[DD-r2SCANH] InBrI2 in P-1, #2: theoretical smallest direct gap = 4.266 eV
[HSE06] Pb4SnSSe4 in R3m, #160: theoretical smallest direct gap = 0.541 eV
[DD-PBE0+SOC] In3Ga2Al2As7 in I-4m2, #119: theoretical smallest direct gap = 0.678 eV
[r2SCAN+D3(BJ)] Sb2Te3 in P-3m1, #164: theoretical smallest direct gap = 0.435 eV